DFT results

Crystal, Space group, Case, Functional, Mean transverse strain [%]
Ga4TeSe3, P63mc, +1% uniaxial strain along [1-100], rev-vdW-DF2, -0.218